Simulation summary

compound & case & theory & remark & result \\
\hline
(Na, F) co-substituted perovskite SrTiO3 (1 Na on Sr sites and 1 F on O sites per 8 formula units) & zero-stress geometry with Cm symmetry, lowest-energy atomic arrangement found, axes chosen so that a_pc ≤ b_pc ≤ c_pc & r2SCAN+rVV10 & not checked against measurements; the cell is polar, so this may be a frozen ferroelectric's response; omits the quantum motion that keeps real SrTiO3 non-polar; includes local shifts around the defects & P_ion (formal charges) 12.9 μC/cm2 \\
otherwise H-terminated Ge(001)-(2×1) & reaction Cl* + H* → HCl(g) (recombinative desorption) with one atom from each of two neighbouring top atoms that aren't dimerised (GeH-Cl and SnH-H), surface supercell of 2.56 nm² & r2SCAN+rVV10 & - & ZPE contribution to the activation energy -0.07 eV; zero-point vibrational contribution to the energy of reaction to the separated products -0.03 eV \\
gas-phase reaction WCl5 + NH3 → WCl4(NH2) + HCl & - & ωB97M-V//PBE0-D3(BJ) & not checked against measurements; spin-orbit coupling is treated only roughly & heat of reaction at 298 K (ΔH, negative if exothermic) -22.1 kJ/mol; Gibbs free energy of reaction at 298 K and 1 bar -21 kJ/mol; Gibbs free energy of reaction at 500 K and 1 bar -21 kJ/mol; Gibbs free energy of reaction at 700 K and 1 bar -22 kJ/mol \\
freestanding (101)-oriented rutile TiO2 (P42/mnm) film 7 cation layers thick & without adsorbed species & r2SCAN+rVV10 & not checked against measurements & average bond length of 2-fold coordinated surface O 1.84 angstrom; average Bader charge of surface O_2c -1.10 e; average bond length of 3-fold coordinated surface O 2.01 angstrom; average Bader charge of surface O_3c -1.22 e \\